DFT results

Task: estimate the HSE06//r²SCAN+rVV10 result for HBr-adsorbed β-Si3N4(10-10) (3.0 molecules/nm², initially bare) (1.32 nm² cell) (remark: a rebuilt layer, which a real surface needn't reach).
Answer: shift of the vacuum level from the unmodified surface (against the potential deep in the slab) -0.50 eV

Q: What does RPBE//r²SCAN+rVV10 give for initially bare tetragonal SrTiO3(001), TiO2-ended, after adsorbing 0.8 HCl per nm² (1.21 nm² cell)?
A: The shift of the vacuum level from the unmodified surface (against the potential deep in the slab) is 0.60 eV.

Q: What does HSE06//r²SCAN+rVV10 give for HBr/SiO2(0001) (α-quartz, 2.8 molecules nm⁻² adsorbed on the clean siloxane-bridged surface) (1.44 nm² cell) (remark: a rebuilt layer, which a real surface needn't reach)?
A: The shift of the vacuum level from the unmodified surface (against the potential deep in the slab) is -0.33 eV.

Q: What does RPBE//r²SCAN+rVV10 give for diamond(100)-(2×1), with one H on each dimer atom, after replacing 7.9 H per nm² by Br (1.01 nm² cell) (remark: r2SCAN+rVV10 missed its lab check on level shifts)?
A: The shift of the vacuum level from the unmodified surface (against the potential deep in the slab) is 1.94 eV.